* ordered Ge0.75Si0.25 (P-4m2), uniaxially strained by +2% along [001]: r²SCAN total energy per atom referenced to zero strain 3.252 meV atom⁻¹, uniaxial stress (+ tensile, − compressive) 2.275 GPa
* Co3NiSi8 (Cmmm), +2% biaxial strain in the (010) plane, other dimensions held: GGA-PBE (remark: doubtful) total energy per atom referenced to zero strain 11.36 meV atom⁻¹
* ordered MgS0.25Te0.75 (P-4m2), +1.5% biaxial strain parallel to (001): optB88-vdW total energy per atom referenced to zero strain 1.609 meV atom⁻¹, average in-plane stress (tensile positive) 0.539 GPa
* Fe3CoNi2 (C2/m), ε_biax = +3% in the (001) plane, all other strains zero: SevenNet-0 (machine-learned potential) total energy per atom referenced to zero strain 20.98 meV atom⁻¹, average in-plane stress (tensile positive) 9.408 GPa